First-principles data

| Compound | Space group | Theory | Remark | Volume [Å³ per atom] |
|---|---|---|---|---|
| Hf$_8$B$_5$C$_3$ | I4/mmm | r²SCAN | - | 13.4 |
| ZnHg$_2$STe$_2$ | I$\bar{4}$m2 | Stillinger-Weber (force field) | - | 28.8 |
| Hg$_3$SnS$_4$ | I$\bar{4}$2m | PBEsol | - | 27.2 |
| VFe8 | I4/mmm | MACE-MPA-0 (machine-learned potential) | - | 12.0 |
| GaIn$_3$P$_4$ | Pm$\bar{3}$m | optB88-vdW | - | 21.1 |
| Ni$_5$Ir | C2/m | r²SCAN | doubtful | 11.3 |
| Al$_3$ZnCo$_2$ | P4/mmm | PET-OMat-S (machine-learned potential) | - | 12.9 |
| Ag$_2$SrS$_2$ | P$\bar{3}$m1 | HSE06 | - | 22.4 |